Calculations on triclinic ordered Cs0.5Rb2.5AuC4N4 in P1 with HSE06 yield a maximum phonon frequency at Γ (simulation cell) of 2191 1/cm.
With WC, we obtain for trigonal RbAu3Te2 in P-3m1 (remark: doubtful: it relaxed to a cell whose proportions differ from the given one's by over 8%) an elastic tensor component C13 of 18.46 GPa, an elastic tensor component C33 of 16.30 GPa, an elastic tensor component C44 of 23.66 GPa, a Poisson's ratio (Voigt–Reuss–Hill average) of 0.280, an isotropic aggregate VP of 1.976 km/s and a transverse sound velocity vt of the polycrystalline aggregate of 1.092 km/s.
Calculations on tetragonal Ta2Nb2Ru in I4/mmm with MACE-MPA-0 (machine-learned potential) (remark: without LO-TO splitting) yield a highest phonon wavenumber at q = 0 (without LO–TO splitting) of 260 1/cm.
Calculations on trigonal CsYSnCl6 in P312 (-1.5% (0001) biaxial strain) with mBEEF yield a theoretical bandgap energy of 4.37 eV.